Simulation summary

## HfV2N in Cmmm, orthorhombic, fixed HfTi2N cell
mBEEF results
net moment: 0.2 μB per atom